First-principles data

rev-vdW-DF2 gives SiH2I adsorbed at Co/Si-terminated CoSi(100) with 3.2 nm⁻² of pre-adsorbed Me-amd (1.56 nm² cell, Me-amd: N,N'-dimethylacetamidinate) (remark: the layer has a lower arrangement that the search missed) a shortest bond from adsorbate Si to surface Co of 2.24 Å, a longest Si-H bond length within the adsorbate of 1.51 Å and a Si-I bond length within the adsorbate of 2.71 Å.